DFT results

When a free-standing (001) film of 6 cation layers cut from polar orthorhombic (Pca21) Hf0.5Zr0.5O2 (polar axis c, Hf and Zr in alternate planes, 1×2 cell, with 2 × (OH⁻ added on the positive face and H⁺ added on the negative face), doped with 1 Ti for Hf per 53 Å² cell, dopants in the outermost cation layer at the polarization's positive face) is calculated with r2SCAN+rVV10 (remark: not checked against measurements), the solution energy (taking up rutile TiO2 and giving off monoclinic HfO2) is -0.696 eV per Ti.
We ran r2SCAN on r2SCAN+rVV10 geometries on an unsupported 6-cation-layer HfO2 (001) slab cleaved from the monoclinic P21/c phase (2×1 cell, bare, doped with 1 Ti for Hf per 53 Å² cell, dopants in the outermost cation layer) (remark: not checked against measurements) and found that its solution energy (taking up rutile TiO2 and giving off monoclinic HfO2) is -0.296 eV per Ti and its change on doping in the vacuum-level step (face near the dopants minus far face) is 0.03 eV.
When a freestanding (100)-oriented ZrO2 thin film 6 cation layers thick, cut from the ferroelectric orthorhombic Pca2_1 phase (polar axis c, 1×2 cell, bare, doped with 1 Ti for Zr per 51 Å² cell, dopants in the outermost cation layer) is calculated with r2SCAN on r2SCAN+rVV10 geometries (remark: not checked against measurements), the solution energy (taking up rutile TiO2 and giving off monoclinic ZrO2) is -0.556 eV per Ti and the change on doping in the vacuum-level step (face near the dopants minus far face) is 0.86 eV.